DFT results

Crystal	Space group	Case	Theory	Remark	ΔE_sub [eV]
Ag5In3	Cmmm	Pt substituting for Ag (site 1 of 3), 1 in 20	HSE06	doubtful	-0.74
WPt3	P63/mmc	substitutional tantalum on the tungsten site (Ta_W), site fraction 1/6	MS1	doubtful: it includes the strain energy of another functional's geometry	-2.03
Hf5Si3	P63/mcm	substitutional rhodium on the hafnium site (Rh_Hf) (15-fold site), site fraction 1/20	PET-OMat-S (machine-learned potential)	-	0.76
SrPt3P	C2/m	substitutional palladium on the platinum site (Pd_Pt) (12-fold site), site fraction 1/18	WC	doubtful: it includes the strain energy of another functional's geometry	-0.03
Hf2IrNi3Si4	P-4m2	V substituting for Hf, 1 in 8	HSE06	-	1.62
ScGaAl	P-6m2	substitutional zinc on the gallium site (Zn_Ga), site fraction 1/12	r²SCAN+SOC	doubtful: it includes the strain energy of another functional's geometry	0.11
Ca6MoO8	I4/mmm	Cu substituting for Ca, 1 in 12	PBEsol	-	4.73
Al2BP2As	I-4m2	substitutional antimony on the phosphorus site (Sb_P), site fraction 1/18	r²SCAN+SOC	-	1.25
Sr2Ni3AuSb4	C222	substitutional arsenic on the antimony site (As_Sb) (site 1 of 3), site fraction 1/12	HSE06	-	-0.11
Ag2TeSe4	Pbam	V substituting for Te, 1 in 4	r2SCAN	-	-2.54
Mg2HgSe3	Cc	substitutional thallium on the mercury site (Tl_Hg), site fraction 1/6	HSE06	-	0.68
Co3Si2	P-3m1	Al substituting for Si, 1 in 12	HSE06	-	0.97
L12 TaRh3	Pm-3m	substitutional indium on the tantalum site (In_Ta), site fraction 1/8	PBEsol	doubtful	1.72
Ti3NbCo8	Cm	substitutional zirconium on the titanium site (Zr_Ti) (next to 12 Co and 4 Ti), site fraction 1/9	r2SCAN	-	0.02
InSbO3	R3m	substitutional germanium on the antimony site (Ge_Sb), site fraction 1/7	MACE-MPA-0 (machine-learned potential)	-	0.45
ordered Hg0.5Zn0.5S0.5Te0.5	P2	substitutional bismuth on the tellurium site (Bi_Te) (next to 1 Hg and 3 Zn), site fraction 1/6	LDA	doubtful: it includes the strain energy of another functional's geometry	1.59